1. Bi₁₂ZnO₂₀ sillenite: DFT (r2SCAN) cell volume per atom 15.6 Å^3/atom
2. BaSr2La2YTe6 (R-3m): r²SCAN+rVV10 cell volume per atom 35.6 Å^3/atom
3. Mo₄PdHg (Pmma): DFT (r2SCAN) cell volume per atom 16.2 Å^3/atom
4. Hf₂Rh₂In (P4/mbm): DFT (r2SCAN) cell volume per atom 18.3 Å^3/atom
5. LaRuOsSi₂ (I-4m2): DFT (PBEsol) cell volume per atom 17.4 Å^3/atom
6. Fe3Co4Al (P4/mmm): DFT (r2SCAN) cell volume per atom 11.4 Å^3/atom
7. In₅As₂PSe₃ (Pmm2): HSEsol cell volume per atom 28.1 Å^3/atom
8. Ni₂BiTe (P-6m2): DFT (r2SCAN) cell volume per atom 18.7 Å^3/atom